Simulation summary

compound, system, method, height of Ti above the clean surface's top atoms [Å], displacement of Ti from the lattice site [Å], distance from Ti to the nearest Ti [Å], distance from Ti to the nearest Si [Å], Bader charge of Ti [e], largest displacement of a host atom [Å]
Ti in place of one Si atom 3.4 Å below the Si/Ti-terminated TiSi(210) surface, axes b < c < a, rev-vdW-DF2, -3.50, 0.41, 2.49, 2.50, 0.28, 0.29